Compound  Case  Method  Remark  log10(net TOF / s⁻¹) at 150 °C, without competing reactions  log10(net TOF / s⁻¹) at 250 °C, without competing reactions  log10(net TOF / s⁻¹) at 350 °C, without competing reactions
clean tungsten (110) surface  reaction HfCp(NMe2)3 → C11H22HfN3* + H* (by C-H scission; HfCp(NMe2)3 = (cyclopentadienyl)tris(dimethylamido)hafnium) at a full inhibitor layer of aniline (bound by aniline → C6H6N* + ½ H2; 2.7 per nm²), less one molecule per cell,, 1.48 nm² cell, gas at 10 Pa  transition-state theory on rev-vdW-DF2//r²SCAN+rVV10  not checked against measurements; an unconfirmed saddle; assumes that the H is carried off; its electronic state is in doubt; with estimated vibrations  2.7  0.9  -0.4